DFT results

1. Li2MgCl2Br2 [Cmmm]: r2SCAN+D4 electron effective mass m* 0.34 m_0
2. MgHg2Zn3Se6 [P3m1]: r2SCAN+D3(BJ)-ATM electron effective mass m* 0.09 m_0
3. Br₅Ca₂ClLi₂ [#1]: GGA-PBEsol electron effective mass m* 0.34 m_0
4. SrZrO2S [P4mm]: WC electron effective mass m* 0.49 m_0
5. Cl₅Cs₂OTa [#107]: TM electron effective mass m* 1.56 m_0
6. HfS₄Te [#12]: r2SCAN+D3(BJ) (remark: doubtful) electron effective mass m* 0.39 m_0
7. KLaRbS₄Y [#10]: HSE (remark: doubtful) electron effective mass m* 0.58 m_0
8. InLaS₂ [#166]: r²SCAN electron effective mass m* 0.27 m_0
9. N₃ScW [#161]: GGA-PBEsol electron effective mass m* 0.56 m_0
10. Rb2Mg2AsBi [P4mm]: DFT-LDA electron effective mass m* 0.09 m_0
11. Ba₂Se₅Si [#8]: MS-B86bl electron effective mass m* 1.47 m_0
12. BeCd5Se2Te4 [P3m1]: AM05 (remark: doubtful: the gap is so narrow that the bands may be inverted) electron effective mass m* 0.07 m_0
13. AgIn₂LiSe₄ [#82]: GGA-PBEsol electron effective mass m* 0.11 m_0
14. Sr6SSe3Te2 [C2/m]: r²SCAN (remark: doubtful) electron effective mass m* 0.38 m_0
15. CsKLi₂Se₂ [#99]: r²SCAN electron effective mass m* 0.32 m_0
16. Al₃As₂InSb₂ [#160]: GGA-PBEsol electron effective mass m* 0.05 m_0
17. SSe₂TeZn₄ [#25]: HISS electron effective mass m* 0.16 m_0
18. BaSSrTe [#160]: WC electron effective mass m* 0.40 m_0
19. Br₂ClNbO [#5]: HSE06+D3(BJ) electron effective mass m* 3.87 m_0
20. Al₂CaMg₂Se₆ [#1]: optPBE-vdW electron effective mass m* 0.29 m_0
21. Be₂GeP₄Sn [#82]: TASK electron effective mass m* 0.32 m_0
22. BaSnTe₂ [#166]: GGA-PBEsol electron effective mass m* 0.19 m_0
23. BeZnSi2Sb4 [I-4]: HSE electron effective mass m* 0.35 m_0
24. F₆KLaPb [#143]: r2SCAN+rVV10 (remark: doubtful) electron effective mass m* 1.63 m_0